| Formula | Space group | System | Functional | WF [eV] |
|---|---|---|---|---|
| La2RuN3 | C2/c | (010) surface | r2SCAN+rVV10 | 3.84 |
| TiTaRe$_{2}$ | R$\bar{3}$m, #166 | (11$\bar{2}$3)-oriented surface | DFT (PBEsol) | 4.30 |
| Mn$_{3}$Ni$_{2}$Rh | P$\bar{3}$m1, #164 | (10$\bar{1}$3)-oriented surface | r2SCAN meta-GGA | 4.17 |
| Ti4NbC3N2 | C2/m | (31-2) surface | r2SCAN meta-GGA | 3.38 |